Simulation summary

Task: estimate the r2SCAN+rVV10 result for B2H6 adsorbed on Mo(110), with half a layer of O in threefold hollows (2×1) (coverage 0.89 per nm², intact) (remark: not checked against measurements; at best metastable, as a reacted form is lower in r2SCAN+rVV10).
Answer: Ead (negative values indicate attraction to the surface) -0.46 eV

Task: estimate the rev-vdW-DF2 result for Pt(acac)2 adsorbed on bare Cu(111) (coverage 0.67 per nm², intact) (remark: the same calculation in r2SCAN+rVV10 missed its lab check).
Answer: Ead (negative values indicate attraction to the surface) -1.54 eV

Q: What does HSE06-D3//r2SCAN+rVV10 give for PCl3/a-HfO2 with 6.7 surface OH groups per nm² (molecularly adsorbed at 0.84 per nm²) (remark: not checked against measurements; one small patch, and a learned potential made the glass)?
A: The Ead (negative values indicate attraction to the surface) is -0.97 eV.

Task: estimate the r2SCAN+rVV10//rev-vdW-DF2 result for Co(tmeda)Cl2 adsorbed on Si-terminated CoSi2(111) (tmeda: tetramethylethylenediamine) (remark: the same calculation in rev-vdW-DF2 missed its lab check; some starts fell apart, so it may be short-lived).
Answer: adsorption energy, with more negative values meaning stronger binding -1.88 eV and ΔE_form, energy zero set by solid Co and CH4, NH3, HCl and H2 gases 3.12 eV

Task: estimate the optB88-vdW//rev-vdW-DF2 result for the SiCl2 adsorbate on W(110) (remark: the same calculation in rev-vdW-DF2 missed its lab check; some starts fell apart, so it may be short-lived).
Answer: adsorption energy, with more negative values meaning stronger binding -2.96 eV and energy of formation from HCl(g), SiH4(g) and H2(g) -3.21 eV

Q: What does optB88-vdW//rev-vdW-DF2 give for HI adsorbed on the Si-terminated TiSi(210) surface (b < c < a) (remark: the same calculation in rev-vdW-DF2 missed its lab check)?
A: The adsorption energy, with more negative values meaning stronger binding is -0.70 eV.

Q: What does rev-vdW-DF2//r2SCAN+rVV10 give for adsorbed ClF3 on bare amorphous InGaZnO4 (molecularly adsorbed at 0.86 per nm²) (remark: not checked against measurements; partly dissociated, with a bond stretched by over 18%; one small patch, and a learned potential made the glass; at best metastable, as a reacted form is lower in r2SCAN+rVV10)?
A: The Ead (negative values indicate attraction to the surface) is -1.12 eV.

Task: estimate the rev-vdW-DF2//r2SCAN+rVV10 result for 1,5-cyclooctadiene adsorbed on hydroxylated α-Al2O3(0001), with 15.3 bridging OH per nm² (molecularly adsorbed at 0.73 per nm²) (remark: not checked against measurements).
Answer: Ead (negative values indicate attraction to the surface) -0.67 eV

Task: estimate the optB88-vdW//rev-vdW-DF2 result for atomic F adsorbed on Mo/Si-terminated tetragonal MoSi2(110) (remark: the same calculation in rev-vdW-DF2 missed its lab check).
Answer: adsorption energy, with more negative values meaning stronger binding -4.95 eV and formation energy relative to HF(g) and H2(g) -1.15 eV

Task: estimate the RPBE//rev-vdW-DF2 result for RuO4 adsorbed on Ru(0001) precovered with 5.9 CO per nm² (1.02 nm² cell) (remark: the same calculation in rev-vdW-DF2 missed its lab check on clean surfaces; a pose with a barely broken bond is lower; an adsorbed state may be short-lived; it may split as it lands).
Answer: adsorption energy, with more negative values meaning stronger binding -1.17 eV

Q: What does ωB97M-V//r2SCAN+rVV10 give for EtCOOH adsorbed on 4H-SiC(0001), with one OH on each top Si atom (molecularly adsorbed at 1.02 per nm²) (remark: not checked against measurements; an idealized termination)?
A: The Ead (negative values indicate attraction to the surface) is -0.65 eV.

Task: estimate the rev-vdW-DF2//r2SCAN+rVV10 result for HCOOH adsorbed on hydroxylated anatase TiO2(001), with 4.7 terminal OH per nm² (coverage 0.78 per nm², intact) (remark: not checked against measurements; the real surface's reconstruction is left out).
Answer: Ead (negative values indicate attraction to the surface) -0.80 eV

Task: estimate the vdW-DF2 result for H2O adsorbed at the bare (110) facet of IrO2 (molecularly adsorbed at 0.83 per nm²) (remark: the same calculation in r2SCAN+rVV10 missed its lab check; the thin slab distorts).
Answer: Ead (negative values indicate attraction to the surface) -1.42 eV

Q: What does RPBE-D3//r2SCAN+rVV10 give for HfI4 on a Si(100)-(2×1) slab whose dimer atoms each carry one H (molecularly adsorbed at 0.85 per nm²) (remark: not checked against measurements)?
A: The Ead (negative values indicate attraction to the surface) is -0.53 eV.

Task: estimate the optB88-vdW//rev-vdW-DF2 result for CH2NH adsorbed on the Si-terminated HfSi(210) surface (b < c < a) (remark: the same calculation in rev-vdW-DF2 missed its lab check).
Answer: adsorption energy, with more negative values meaning stronger binding -1.86 eV and energy of formation from CH4(g), NH3(g) and H2(g) 0.48 eV

Q: What does HSE06-D3//r2SCAN+rVV10 give for BuPO3H2 adsorbed on Si0.5Ge0.5(100)-(2×1), with one H on each dimer atom (coverage 0.41 per nm², intact) (remark: not checked against measurements; one random arrangement of the alloy; at best metastable, as a reacted form is lower in r2SCAN+rVV10)?
A: The Ead (negative values indicate attraction to the surface) is -0.83 eV.